{"compound": "Nb2Se", "space_group": "P4/nmm, #129", "system": "-2% (001) biaxial strain", "method": "rVV10", "calculated band gap [eV]": 0.00}
{"compound": "C9H5F3MoO3", "space_group": "P1, #1", "system": "P = 2 GPa", "method": "HSE06+D3(BJ)", "calculated band gap [eV]": 4.23}
{"compound": "MgZrFeGe2", "space_group": "C2/m, #12", "method": "DFT-PBEsol", "calculated band gap [eV]": 0.00}
{"compound": "Au5Cu4Bi", "space_group": "P3m1, #156", "method": "LDA+SOC", "calculated band gap [eV]": 0.00}
{"compound": "C5FeO5", "space_group": "C2/c", "system": "at 6 GPa", "method": "rVV10", "calculated band gap [eV]": 3.17}
{"compound": "Ca3ZrTi2O9", "space_group": "P-3m1, #164", "method": "GW (G₀W₀@HSE06)", "calculated band gap [eV]": 4.44}
{"compound": "FeRhPd2", "space_group": "P4/mmm, #123", "system": "uud state", "method": "LDA (VWN)", "calculated band gap [eV]": 0.00}
{"compound": "LaMoN3", "space_group": "Ama2, #40", "method": "DFT-HSE06", "calculated band gap [eV]": 1.84}
{"compound": "Cu2HgSiS4", "space_group": "I-42m", "method": "DFT-HSE06", "calculated band gap [eV]": 1.67}
{"compound": "iron(II,III) sulfide", "space_group": "C2/m, #12", "system": "cell parameters taken from Fe3Se4", "method": "DFT-PBEsol", "calculated band gap [eV]": 0.00}
{"compound": "C2H3As", "space_group": "Cmc21", "method": "HSE06+D3", "calculated band gap [eV]": 4.07}
{"compound": "Gd2Pd6In", "space_group": "P-3m1, #164", "system": "+1.5% [0001] uniaxial strain, lateral dimensions fixed", "method": "DFT-HSE06", "calculated band gap [eV]": 0.00}
{"compound": "RbCrS2O8", "space_group": "P-3", "method": "DFT-PBEsol", "calculated band gap [eV]": 2.00}
{"compound": "K4TlInCl6", "space_group": "C2/m, #12", "method": "DFT-PBEsol", "calculated band gap [eV]": 3.26}
{"compound": "PdPt3Si4", "space_group": "P-1, #2", "system": "-4.5% uniaxial deformation along [100]", "method": "DFT-r2SCAN", "calculated band gap [eV]": 0.00}
{"compound": "VAu3", "space_group": "Pm-3m, #221", "system": "cell parameters taken from VPt3", "method": "PBEsol+DMFT", "calculated band gap [eV]": 0.00}
{"compound": "Zr2NiSbP", "space_group": "P63/mmc, #194", "method": "vdW-DF3-opt2", "calculated band gap [eV]": 0.00}
{"compound": "Hg2PoTe", "space_group": "P4/mmm", "system": "+1% uniaxial strain along [110]", "method": "DFT-HSE06", "calculated band gap [eV]": 0.00}
{"compound": "Na2AgTlF6", "space_group": "R3, #146", "system": "P = 2.5 GPa", "method": "DFT-HSE06", "calculated band gap [eV]": 2.87}
{"compound": "Fe7Pt", "space_group": "I4/mmm", "method": "r2SCAN+rVV10", "calculated band gap [eV]": 0.00}
{"compound": "ST12 germanium", "system": "+3% (100) biaxial strain", "method": "DFT (LDA)", "calculated band gap [eV]": 0.18}
{"compound": "Hf2Nb2CN", "space_group": "P3m1", "method": "WC", "calculated band gap [eV]": 0.00}
{"compound": "Zr2MnIr2CuAl2", "space_group": "Fmm2, #42", "method": "optB88-vdW", "calculated band gap [eV]": 0.00}
{"compound": "10H-ZnS", "space_group": "P63mc", "system": "+0.75% shear strain between [11-20] and [1-100]", "method": "DFT-HSE06", "calculated band gap [eV]": 3.40, "experiment": "unstrained ZnS (zinc blende, F-43m): band gap = 3.68 eV (direct, bulk)"}